We ran r2SCAN meta-GGA on an extra La atom in amorphous Zn2SiO4 (charge +3, mean over cells) (remark: a learned potential made the glass) and found that its Bader charge on the lanthanum (La) atom at the migration transition state is 2.25 e, its net spin moment at the transition state of migration is 0.0 μB, its shortest interatomic distance to La at the migration transition state is 2.31 Å and its glass strain energy at the top of the migration barrier is 6.87 eV.